Calculated properties

We ran r2SCAN on the recoil ejection of Cl from the surface of initially bare Si(100), with buckled dimers (p(2×2)), then modified (added HCl: 3.4 per nm²) (kick along the outward normal to the Cl atom, which has 1 Cl-Si bond to the surface and is outermost, 1.18 nm² cell at 0 K) (remark: Bader's method divides the host's own bonds unreliably) and found that its mean Bader charge ⟨q_Si⟩ of its bonding partners before the recoil is 0.63 e. When orthorhombic PtYSi (Pnma) (r2SCAN structure, axes b < a < c) is calculated with r2SCAN + SOC + Boltzmann transport with a constant mean free path (remark: the same calculation in r2SCAN missed its lab check; so anisotropic that a polycrystal's value can lie far from the mean), the apparent charge-carrier density from the modulus of the mean Hall constant at 295 K is 3.07 ×10²² cm⁻³ and the Hall mobility at 295 K normalized to a 1 nm mean free path is 1.14 cm²/(V s). We ran r2SCAN on B at the Σ9 (221)[1-10] symmetric tilt grain boundary in fcc Rh (one solute atom per 0.87 nm²) (remark: not checked against measurements; the host has moments that may be an artifact) and found that its segregation energy of the interstitial solute to the free surface, referenced to an interstitial site in bulk Rh, most favourable site on either fracture surface (negative favours segregation) is -0.62 eV. When the aqueous cleavage of the Si-Si bond of Si(OH)3-SiH3 (a cluster model of silicon) by F⁻ (4 further explicit waters, etchant at 1 mol/L, associative path) is calculated with ωB97M-V/SMD//B3LYP-D4 (remark: this method missed its lab check), the electronic energy change on forming the reactant complex from the isolated reactants is -58.7 kJ mol⁻¹, the ΔE_elec of TS1 (Si-F formation) vs. separated reactants is -34.0 kJ mol⁻¹, the electronic energy of formation of the first intermediate (adduct) from the isolated reactants is -48.4 kJ mol⁻¹, the electronic energy of transition state 2, where the silicon–silicon bond breaks, relative to infinitely separated reactants is -23.8 kJ mol⁻¹, the electronic energy change from the isolated reactants to the second intermediate (bond cleaved, center bearing a new group) is -50.7 kJ mol⁻¹ and the electronic energy of the third transition state (hydrogen transfer) with respect to the separated reactants is -33.1 kJ mol⁻¹. We ran binary-encounter-Bethe (BEB) theory on Hartree-Fock orbitals with an ωB97M-V threshold on gaseous SeF4 (name: selenium tetrafluoride) (remark: not checked against measurements) and found that its total electron-impact ionization cross section at 15 eV is 0.0890 Å², its total electron-impact ionization cross section at 20 eV is 0.526 Å², its total electron-impact ionization cross section at 30 eV is 2.43 Å², its total electron-impact ionization cross section at 50 eV is 4.79 Å², its total electron-impact ionization cross section at 70 eV is 5.88 Å² and its total electron-impact ionization cross section at 100 eV is 6.45 Å². When W at the Hf position (W_{Hf}) in monoclinic HfO2 (P2_1/c) (charge 0, spin 1, about C1 symmetry, nucleus: O with 2 Hf at 2.04 to 2.11 Å and 1 W at 2.06 Å, 2.06 Å from the atom with the most spin) is calculated with HSE06, the ¹⁷O HFC principal value Aii (lowest in magnitude) is 2.90 MHz, the ¹⁷O principal hyperfine coupling constant (middle by magnitude) is -4.10 MHz, the ¹⁷O HFC principal value Aii (greatest in magnitude) is 7.71 MHz and the A_iso^core(¹⁷O) is 2.58 MHz. When the gas-phase dissociation Bi(NH2)2⁻ → Bi(NH2)⁻ + NH2 is calculated with ωB97M-V//ωB97X-D3(BJ) (remark: not checked against measurements), the dissociation energy D_0 is 2.11 eV. When wurtzite-type Al0.83Sc0.17N with charge-balanced vacancy concentrations of 4.17% on the cation sublattice and 4.17% on the N sublattice (stress-free, one quasi-random Al38Sc8N46 cell, lowest unconstrained path found for polarization reversal in 48 formula units) is calculated with r2SCAN+rVV10 (remark: not checked against measurements), the ferroelectric switching barrier is 49.9 meV per formula unit. We ran LAK on r2SCAN geometries on an O atom (bonded to 2 Ga and 1 Zn; 3.07 Å from the defect) at an O vacancy holding two H (charge +2; as one H on metal and a hydroxyl; the missing O was bonded to 1 In, 1 Ga and 2 Zn; nearest metals Zn at 1.8 Å, Zn at 2.0 Å, Ga at 2.2 Å, In at 2.9 Å and Zn at 3.3 Å) in amorphous 2:1:2 indium-gallium-zinc oxide (remark: such values missed their lab check; a learned potential made the glass) and found that its ¹⁷O QCC (C_Q) is 5.05 MHz. When a Ru interstitial (Ru_{i}) in sapphire (Al2O3) (charge +2) is calculated with r2SCAN, the mean Bader charge per atom for 6 O atoms lying 2.0 Å from the defect center is -1.54 e, the mean Bader charge per atom for 2 Al atoms lying 2.3 Å from the defect center is 2.48 e, the mean Bader charge per atom for 6 Al atoms lying 2.9 Å from the defect center is 2.51 e and the net atomic charge from Bader analysis for one O atom 3.3 Å from the center of the defect is -1.67 e. When C/C54-TiSi2(131) (atomic adlayer, Si/Ti-terminated surface, a < b < c) (1.11 nm² cell) is calculated with rev-vdW-DF2 (remark: the surface itself rearranges; at best metastable in rev-vdW-DF2; may be far too high, as forms that rebuild the surface were set aside), the work function for an areal density of 10.9 adsorbates per nm² is 4.78 eV and the mean Bader partial charge summed over each adsorbate, at 10.9 adsorbates per square nanometer is -2.28 e. We ran binary-encounter-Bethe (BEB) theory on Hartree-Fock orbitals with an ωB97M-V threshold on gaseous AlMeEt (name: ethyl(methyl)aluminium) (remark: not checked against measurements) and found that its total electron-impact ionization cross section at 50 eV is 12.1 Å², its total electron-impact ionization cross section at 70 eV is 12.4 Å², its total electron-impact ionization cross section at 100 eV is 11.7 Å², its total electron-impact ionization cross section at 200 eV is 8.89 Å², its total electron-impact ionization cross section at 500 eV is 5.05 Å² and its total electron-impact ionization cross section at 1000 eV is 3.02 Å². When the gas-phase reaction Si(nPr)Cl3 + H2O → SiCl3(OH) + C3H8 is calculated with PBE0-D3(BJ) (remark: not checked against measurements; the barrier from the reactants' complex may be much higher), the HTS − ΣH(separated reactants) at 298 K, one step is 178.8 kJ mol⁻¹ and the entropy change from separated reactants to the transition state of one step (298 K, 1 bar) is -157 J/(mol K). When the gas-phase dissociative electron attachment e⁻ + Pd(allyl)(OH) → Pd(OH) + allyl⁻ is calculated with PBE0-D3(BJ)//ωB97X-D3(BJ) (remark: not checked against measurements), the Eth (thermochemical, 0 K) is 2.28 eV. We ran rev-vdW-DF2 on CH3CH2C on Ir(111) (remark: this method missed its lab check) and found that its formation energy relative to CH4(g) and H2(g) is 1.17 eV. When the Na–H complex (Na_{Zn}–H_{i}) in wurtzite ZnO (P6_3mc) (charge 0, Cs symmetry, local vibrational mode: the highest of 4, mainly a stretch of O-H) is calculated with HSE06 at r2SCAN's lattice, the wave number within the harmonic approximation is 3661 1/cm. When the reaction Ti(C6H6)2(g) + 3 [Al(CH3)2Cl]2(g) + 9/2 H2(g) → Al3Ti(s) + 3 Al(CH3)Cl2(g) + 2 C6H6(g) + 9 CH4(g) is calculated with RPBE//rev-vdW-DF2 (remark: this method missed its lab check, putting depositions too far uphill), the ΔEel for the reaction is -4.97 eV, the free energy change of the reaction at 200 °C, 1 bar of each gas is -7.68 eV, the free energy change of the reaction at 300 °C, 1 bar of each gas is -8.35 eV and the free energy change of the reaction at 400 °C, 1 bar of each gas is -8.98 eV. We ran harmonic transition-state theory on r2SCAN+rVV10//rev-vdW-DF2 on the reaction Mo(N(CH3)2)(NH2)* → Mo(N(CH3)2)(NH)* + H* on Mo/N-terminated β-Mo2N(001) (remark: the same calculation in rev-vdW-DF2 missed its lab check on barriers) and found that its log10 k_fwd (s⁻¹) at 200 °C is 1.7, its log10 k_fwd (s⁻¹) at 300 °C is 3.8, its log10 k_fwd (s⁻¹) at 400 °C is 5.2 and its log10 of the reverse rate coefficient in s⁻¹ per surface site at 300 °C, for unit coverages of the reacting species is 1.3. When HCl adsorbed on bare NiSi(010), in the setting Pnma, whose b is the shortest axis (coverage 0.89 per nm², reacted: split into Cl (on Si) and H (on Si), 1 Cl-H bond opened) is calculated with RPBE (remark: not checked against measurements; the thin slab distorts; the surface is metastable, as it has a lower form; other products may be lower), the reactive adsorption energy E_ads vs. gas-phase adsorbate (more negative = stronger binding) is -1.68 eV. We ran ωB97X-D3(BJ) on gaseous AsOI2⁻ (singlet, anion of: diiodooxoarsenic) and found that its vibrational zero-point energy is 0.113 eV. We ran HISS on near-interface Sn_Ga plus H in an a-Al2O3/a-InGa3Zn2O8 stack (6.3 Å into the amorphous InGa3Zn2O8 from interface 1) (remark: one site in one model; one charge is only metastable; the glass itself may hold the carrier; includes a wider rearrangement of the stack; its depth differs with its charge; the same calculation in HSE06 missed its lab check) and found that its thermodynamic charge-state transition energy (+2/0) measured from the valence band top of amorphous InGa3Zn2O8 is 3.94 eV. We ran rev-vdW-DF2//r2SCAN+rVV10 on the reaction 1/2 N2(g) → N(surface) on N-covered Al(111) at a coverage of 14.5 N atoms/nm², starting from the clean surface (0.83 nm² cell) (remark: r2SCAN+rVV10 missed its lab check; a rebuilt layer, which a real surface needn't reach) and found that its mean energy change of the reaction on going from zero to this coverage is -2.05 eV and its mean energy of reaction for raising the coverage from 10.9 per nm² to this value is -2.55 eV. When the aqueous conversion of [PbCl2(H2O)] (trigonal pyramidal, singlet) to [PbCl2(H2O)3] (square pyramidal, singlet) (balanced by liquid water) is calculated with ωB97M-V/SMD//B3LYP-D4 with 12 explicit outer waters and a learned potential's vibrations (remark: not checked against measurements; unsure by about 10 kJ/mol), the change in standard Gibbs free energy at 25 °C is 1.0 kJ mol⁻¹. We ran r2SCAN+rVV10//rev-vdW-DF2 on CH3CH(CH2)CH3-covered Al/Ir-terminated IrAl(110) (1.02 nm² cell) (remark: not checked against measurements; the surface itself rearranges; a forced packing, past saturation) and found that its adsorbate formation energy averaged over the layer, 6.8 nm⁻², with chemical potentials set by CH4(g) and H2(g) is 3.75 eV.